Simulation summary

At the r2SCAN level, Si replacing Al near the interface of an amorphous Al<sub>2</sub>O<sub>3</sub> layer on amorphous InGa<sub>3</sub>Zn<sub>2</sub>O<sub>8</sub> (1.2 Å into the amorphous Al2O3 from interface 2, at a site bonded to 4 O) (remark: one site in one model; shallow levels aren't counted) shows a Fermi-level-independent charge state in the band gap of amorphous InGa<sub>3</sub>Zn<sub>2</sub>O<sub>8</sub> of 1 e.
According to TASK, Al replacing Ga near the interface of an amorphous HfO<sub>2</sub> layer on amorphous InGa<sub>3</sub>Zn<sub>2</sub>O<sub>8</sub> (0.6 Å into the amorphous InGa3Zn2O8 from interface 2, at a site bonded to 4 O) (remark: one site in one model; shallow levels aren't counted) has a Fermi-level-independent charge state in the band gap of amorphous InGa<sub>3</sub>Zn<sub>2</sub>O<sub>8</sub> of 0.00 e.